First-principles data

revPBE+D3 predicts that 1T-VSe2 (P-3m1) has a length of lattice vector a of 3.275 angstrom and a c of 5.777 angstrom. When it is measured, a = 3.356, c = 6.15 Å (C6).